Computed values

rutile SnO2, Ga_Sn-H_i pair, charge +1, spin 1/2, about C1 symmetry, nucleus: Sn with 6 O at 2.00 to 2.18 Å, 2.18 Å from the atom with the most spin by DD-PBE0 on HSE06 geometries => local spin population from Voronoi analysis -0.006 electrons
m-HfO2, N_O-Sc_Hf pair, charge -1, spin 1/2, on the O site with 4 Hf at a mean 2.20 Å, about C1 symmetry, nucleus: O with 4 Hf at 2.12 to 2.29 Å, 2.61 Å from the atom with the most spin by r²SCAN on HSE06 geometries (remark: this charge is never the stable one) => local spin population from Voronoi analysis 0.027 electrons
monoclinic ZrO2 in P21/c, N on O's site next to Ta on Zr's site, charge -1, spin 1/2, on the O site with 4 Zr at a mean 2.21 Å, about C1 symmetry, nucleus: Zr with 7 O at 2.05 to 2.29 Å, 3.48 Å from the atom with the most spin by HSE06 => local spin population from Voronoi analysis 0.008 electrons, site-projected net spin of s character (PAW sphere) 0.002 electrons, d-projected spin magnetization within the atom's PAW sphere 0.006 electrons
c-Si, Au_Si-Sb_Si pair, charge +1, spin 1/2, about Cs symmetry, nucleus: Si with 3 Si at 2.31 to 2.40 Å and 1 Au at 2.41 Å, 4.02 Å from the atom with the most spin, mean of 2 alike by r²SCAN on HSE06 geometries (remark: the ground state is unsure) => local spin population from Voronoi analysis 0.055 electrons
4H-SiC, Be_C center, 4H polytype, charge +3, spin 1/2, on the quasi-cubic site of C, about C1 symmetry, nucleus: C with 4 Si at 1.85 to 1.89 Å, 1.85 Å from the atom with the most spin by r²SCAN on HSE06 geometries => local spin population from Voronoi analysis 0.041 electrons
β-Si3N4, Hg_Si center, charge 0, spin 1, about Cs symmetry, nucleus: Si with 4 N at 1.71 to 1.73 Å, 1.73 Å from the atom with the most spin by HSE06 => local spin population from Voronoi analysis 0.007 electrons, site-projected net spin of s character (PAW sphere) -0.003 electrons, atomic p spin population ρp (PAW sphere) -0.007 electrons, d-projected spin magnetization within the atom's PAW sphere 0.009 electrons
ordered Hf0.5Zr0.5O2 in Pc, No. 7, Ga_Hf-Ti_Hf pair, polar orthorhombic phase, Hf and Zr in alternate (001) planes, charge 0, spin 1/2, about C1 symmetry, nucleus: Hf with 7 O at 2.10 to 2.28 Å, 3.5 Å from the atom with the most spin by HSE06 (remark: a lower, rearranged state exists) => local spin population from Voronoi analysis -0.004 electrons, d-projected spin magnetization within the atom's PAW sphere -0.004 electrons
β-Ga2O3 in C2/m, No. 12, Li_Ga-Zr_Ga pair, charge 0, spin 1/2, on the Ga site with 4 O at a mean 1.84 Å and the Ga site with 6 O at a mean 2.00 Å, about C1 symmetry, nucleus: Ga with 6 O at 1.92 to 2.07 Å, 2.0 Å from the atom with the most spin by PBEsol on HSE06 geometries => local spin population from Voronoi analysis -0.005 electrons
C in Fd-3m, No. 227, Al_C-S_C pair, charge 0, spin 1/2, about Cs symmetry, nucleus: C with 4 C at 1.51 to 1.58 Å, 2.43 Å from the atom with the most spin, mean of 2 alike by r²SCAN on HSE06 geometries => local spin population from Voronoi analysis 0.011 electrons
rutile TiO2 in P42/mnm, Ta on Ti's site, charge 0, spin 1/2, about C2v symmetry, nucleus: Ti with 6 O at 2.00 to 2.03 Å, with the most spin by DD-PBE0 on HSE06 geometries (remark: the defect's images may have set the spin's place) => local spin population from Voronoi analysis 0.580 electrons
cubic GaP, Mg_Ga-Mg_Ga pair, charge -1, spin 1/2, about C2v symmetry, nucleus: P with 4 Ga at 2.35 to 2.37 Å, 3.76 Å from the atom with the most spin, mean of 4 alike by PBEsol on HSE06 geometries (remark: probably depends on the cell's size) => local spin population from Voronoi analysis 0.020 electrons
zincite (ZnO), Ni_Zn center, charge 0, spin 1, about Cs symmetry, nucleus: Ni with 4 O at 1.96 to 1.99 Å, part of the defect and with the most spin by r²SCAN on HSE06 geometries => local spin population from Voronoi analysis 1.719 electrons